{"formula": "nitrided SiO2 on Si(001)", "case": "Si atom (bonded to 1 O at 1.66 Å, 1 N at 1.70 Å and 2 Si at 2.33 to 2.42 Å; bonded to the added N; 1.1 Å into the Si from the interface) at a regular Si-Si bond with added N (charge -1; 1.0 Å into the Si from the interface) in a stack", "xc": "HSE06 ΔSCF", "remark": "atoms' shifts narrowly missed their lab check; one small model of the interface; the frozen core made Si's shifts 12% too large in test molecules", "Si 2p CLS vs. the same atom with the defect absent [eV]": -0.18}
{"formula": "nitrided SiO2 on the 4H-SiC{0001} faces", "case": "Si atom (bonded to 1 H at 1.48 Å and 3 C at 1.87 to 1.88 Å; bonded to the added H; 0.8 Å into the 4H-SiC from the interface at the Si face (0001) of 4H-SiC) at interstitial H (charge -1; 0.7 Å into the amorphous SiO2 from the interface at the Si face (0001) of 4H-SiC) in a stack", "xc": "PBEsol ΔSCF on HSE06 geometries", "remark": "atoms' shifts narrowly missed their lab check; one small model of the interface; the frozen core made Si's shifts 12% too large in test molecules", "Si 2p CLS vs. the same atom with the defect absent [eV]": -0.61, "Si 2p initial-state shift referenced to the same atom without the defect [eV]": -0.82, "final-state contribution to the Si 2p core-level shift relative to the same atom without the defect [eV]": 0.21}
{"formula": "HfO2 (monoclinic, (001) orientation) on SiO2 (amorphous)", "case": "Si atom (bonded to 3 O at 1.65 to 1.66 Å and 1 Si at 2.42 Å; 1.4 Å from the defect's centre; 5.2 Å into the amorphous SiO2 from the interface) at an O vacancy (charge 0; 6.2 Å into the amorphous SiO2 from the interface) in a stack", "xc": "PBEsol ΔSCF on HSE06 geometries", "remark": "atoms' shifts narrowly missed their lab check; one small model of the interface; the frozen core made Si's shifts 12% too large in test molecules", "Si 2p CLS vs. the same atom with the defect absent [eV]": -0.63, "Si 2p initial-state shift referenced to the same atom without the defect [eV]": -0.20, "final-state contribution to the Si 2p core-level shift relative to the same atom without the defect [eV]": -0.43}